Within r²SCAN+D3(BJ), Fr2BaSrF6 (Fm-3m) (-2% biaxial strain in the (111) plane) (remark: doubtful: the cell may not be fully relaxed) is found to have a strain energy of 2.630 meV atom⁻¹ and a mean in-plane normal stress in the tension-positive convention of -0.901 GPa.

Na3Au3H4F2 (Cm) was studied in DFT (PBEsol), where its mean first-shell distance at the Na site equals 2.283 Å.